Crystal, Case, Theory, Remark, Shortest Hf–O bond length [Å], max. Hf-O bond distance [Å], r(Hf-F) [Å]
surface-fluorinated (-111)-oriented monoclinic HfO2 (fluorine areal density 18.3 nm⁻²), "surface Hf atom (bonded to 7 O and F; 5.5 Å below the adsorbate-free surface's top heavy atom) beside intact adsorbed NMe3, surface coverage 0.76 nm⁻²", r²SCAN+rVV10, "the surface is metastable, as it has a lower form; a bond of the surface opens", 2.05, 2.21, 2.49